First-principles data

- 1L-SnS2/1L-HfNI: HSE06 with r²SCAN's spin-orbit shift calculated lower sheet's gap 1.367 eV, calculated upper sheet's gap 2.457 eV
- P63/mmc Mg(10-10)/I-42d CuBS2(101) stack: r²SCAN+rVV10 (remark: this method failed a lab check: work of separation) work of separation 1.34 J/m²
- I-42d ZnSnSb2(100)/P-4m2 CdZnTe2(001) [zincblende (100)], fit 3: r²SCAN+rVV10 with HSE06 band edges (remark: not checked against measurements) valence offset (film less substrate) 0.58 eV, conduction offset (film less substrate) -0.59 eV
- P-4m2 Ga2AsP(001) [zincblende (100)]/F-43m ZnSe(100), fit 2: r²SCAN+rVV10 (remark: not checked against measurements) valence offset (film less substrate) 0.25 eV, conduction offset (film less substrate) -0.13 eV
- I41/amd TbAsO4(100)/P3221 CaIr2P2(10-10): r²SCAN+rVV10 with HSE06 band edges (remark: 4f levels left out) valence offset (film less substrate) -4.88 eV, conduction offset (film less substrate) 0.45 eV
- R-3m RbLuSe2(10-14)/F-43m InP(110) stack: r²SCAN+rVV10 work of separation 0.64 J/m², shortest distance across 2.72 Å, interface dipole -1.08 eV
- P213 CoSi(110)/I-42m Cu2ZnGeS4(110) stack: r²SCAN+rVV10 (remark: this method failed a lab check: work of separation) work of separation 1.15 J/m²
- Fm-3m CrN(100)/P-4m2 InGaAs2(001) [zincblende (100)]: r²SCAN+rVV10 with HSE06 band edges valence offset (film less substrate) -0.69 eV, conduction offset (film less substrate) 0.37 eV